Simulation summary

crystal  space group  case  functional  remark  result
Al  Im-3m  -  r2SCAN  doubtful  mean Fermi velocity 16.64 10⁵ m/s
RuPt2Ni  P4/mmm  -  PBEsol  -  lowest optical phonon at the zone centre (negative if imaginary) 115.7 cm⁻¹
ScNbCS  #160  -  r²SCAN+rVV10  -  density of states within about 0.2 eV of the Fermi level 0.275 states/eV per atom; mean Fermi velocity 3.241 10⁵ m/s
Fe2SeTe  Pmmn  -1.6% uniaxial strain along [001]  PBEsol  -  volume 15.8 Å³/atom